Computed values

## LaScTaIr2 [I-4m2]
r2SCAN meta-GGA results
La 5d PDOS per atom integrated over occupied states: 2.1
DOS-weighted average of E − EF over occupied La 5d states: -2.31 eV
La 4f PDOS per atom integrated over occupied states: 0.2
DOS-weighted average of E − EF over occupied La 4f states: -1.96 eV
Sc 3d PDOS per atom integrated over occupied states: 1.9
DOS-weighted average of E − EF over occupied Sc 3d states: -2.33 eV

## Ni7Y3Si4 [C2/m, #12]
r2SCAN meta-GGA results
Y 4d PDOS per atom integrated over occupied states: 2.3
DOS-weighted average of E − EF over occupied Y 4d states: -2.89 eV
Ni 3d PDOS per atom integrated over occupied states: 8.9
DOS-weighted average of E − EF over occupied Ni 3d states: -2.11 eV
Si 3p PDOS per atom integrated over occupied states: 3.1
DOS-weighted average of E − EF over occupied Si 3p states: -3.50 eV

## orthorhombic perovskite BTO
r2SCAN meta-GGA results
Ba 5p PDOS per atom integrated over occupied states: 5.9
mean energy of the filled barium 5p states measured from the valence band edge: -10.10 eV
Ti 3d PDOS per atom integrated over occupied states: 2.0
mean energy of the filled titanium 3d states measured from the valence band edge: -2.88 eV
O 2p PDOS per atom integrated over occupied states: 5.1
mean energy of the filled oxygen 2p states measured from the valence band edge: -2.01 eV

## Ga4La5 [C2/m, #12]
r2SCAN meta-GGA results
Ga 4p PDOS per atom integrated over occupied states: 2.1
DOS-weighted average of E − EF over occupied Ga 4p states: -1.43 eV

## manganese(II) arsenate [P21/c, #14]
r2SCAN+U results
Mn 3d PDOS per atom integrated over occupied states: 5.2
mean energy of the filled manganese 3d states measured from the valence band edge: -2.46 eV
As 4s PDOS per atom integrated over occupied states: 0.5
mean energy of the filled arsenic 4s states measured from the valence band edge: -9.75 eV
As 4p PDOS per atom integrated over occupied states: 1.2
mean energy of the filled arsenic 4p states measured from the valence band edge: -6.11 eV

## Pu2Ac5S12 [C2/m, #12]
r2SCAN+rVV10 results
S 3p PDOS per atom integrated over occupied states: 4.5
mean energy of the filled sulfur 3p states measured from the valence band edge: -1.66 eV

## TiTeSe4 [Imma, #74]
r2SCAN+rVV10 results
Ti 3d PDOS per atom integrated over occupied states: 2.6
mean energy of the filled titanium 3d states measured from the valence band edge: -2.86 eV
Te 5s PDOS per atom integrated over occupied states: 1.9
mean energy of the filled tellurium 5s states measured from the valence band edge: -12.07 eV
Te 5p PDOS per atom integrated over occupied states: 3.2
Se 4p PDOS per atom integrated over occupied states: 4.5

## AcLiSiO4 [Pnma, #62]
r2SCAN meta-GGA results
O 2p PDOS per atom integrated over occupied states: 5.0
mean energy of the filled oxygen 2p states measured from the valence band edge: -1.88 eV

## Ti2RuAl3 [P63/mmc]
r2SCAN meta-GGA results
Ti 3d PDOS per atom integrated over occupied states: 2.8
DOS-weighted average of E − EF over occupied Ti 3d states: -1.44 eV
Ru 4d PDOS per atom integrated over occupied states: 7.5
DOS-weighted average of E − EF over occupied Ru 4d states: -2.61 eV
Al 3p PDOS per atom integrated over occupied states: 2.4
DOS-weighted average of E − EF over occupied Al 3p states: -3.48 eV

## Rb3I2Br [P-3m1]
r2SCAN+rVV10 results
Rb 4p PDOS per atom integrated over occupied states: 6.0
mean energy of the filled rubidium 4p states measured from the valence band edge: -9.37 eV
I 5p PDOS per atom integrated over occupied states: 5.7
mean energy of the filled iodine 5p states measured from the valence band edge: -0.43 eV
Br 4p PDOS per atom integrated over occupied states: 5.8
mean energy of the filled bromine 4p states measured from the valence band edge: -1.03 eV

## Pb2B5O9I [Pnn2]
r2SCAN meta-GGA results
O 2p PDOS per atom integrated over occupied states: 4.9
mean energy of the filled oxygen 2p states measured from the valence band edge: -3.76 eV
I 5p PDOS per atom integrated over occupied states: 5.2
mean energy of the filled iodine 5p states measured from the valence band edge: -1.39 eV

## NaGaUO5 [C2/c]
r2SCAN meta-GGA results
U 5f PDOS per atom integrated over occupied states: 2.4
mean energy of the filled uranium 5f states measured from the valence band edge: -1.84 eV
O 2p PDOS per atom integrated over occupied states: 4.7
mean energy of the filled oxygen 2p states measured from the valence band edge: -1.95 eV